Computed values

According to r²SCAN, Ag1 O1 Rb1 [I4/mmm] has a self-trapped hole level depth of 0.49 eV and a STH binding energy of 0.152 eV. According to the study of a defect (r²SCAN, against HSE06's band edges), Na_Cd in chalcopyrite CdSnP2 has a defect formation enthalpy at mid-gap EF under the growth conditions most favourable to the defect of 1.24 eV. At the r²SCAN+rVV10 level, Vac_Sr⁰ in Bi12 Pd4 Sr1 [Im-3] shows a M_tot(with vacancy) − M_tot(pristine) of 0.00 μ_B. At the r²SCAN level, Hg2 Ir2 O7 [Fd-3m] shows a B0 of 192 GPa. At the r²SCAN level, ZrTa2C [Cmmm] shows a total magnetic moment per atom of 0.00 μB/atom. At the G0W0 with spin-orbit coupling level, Hf1 Pb1 Se4 Tl2 [C2/c] shows a theoretical bandgap energy of 1.06 eV. According to HSE, Cs1 Se2 Y1 [R-3m] has a theoretical Eg (direct) of 3.43 eV and a theoretical band gap with SOC of 2.48 eV. At the r²SCAN+rVV10 level, ThB4 [P4/mbm] shows a B0 of 207 GPa. According to r²SCAN, As3 Sn4 [R-3m] has a total magnetic moment per atom of 0.00 μB/atom. According to the study of doping limits (r²SCAN, against HSE06's band edges), MgIn2N2 [R-3m] has an EC − EF at the n-type doping limit of -0.56 eV and a p-type pinning level E_pin − E_VBM of 0.37 eV. According to HSE, Zr2Se3S3 [Pm] has a theoretical bandgap energy of 1.15 eV. At the r²SCAN+rVV10 level, K2MgSe2 [Ibam] shows a B0 of 25 GPa. According to HSE, emplectite (BiCuS2) has a theoretical bandgap energy of 1.29 eV. As measured, it has a band gap of 1.65 eV. According to r²SCAN+rVV10, Ge1 S1 Se1 [I212121] has a calculated density of 4.03 g/cc, an energy relative to competing phases of 4 meV per atom and a cohesive energy of 3.63 eV per atom. In the lab, Ge1 S1 Se1 (β) shows a density of 3.6 g/cm³ (phase obtained by shock compression). At the HSE level, K1 O7 V3 [Pmmn] shows a theoretical bandgap energy of 1.56 eV. At the r²SCAN+rVV10 level, the (112) surface of CaCuO2 [P4/mmm] shows a surface energy of 1.33 J m⁻².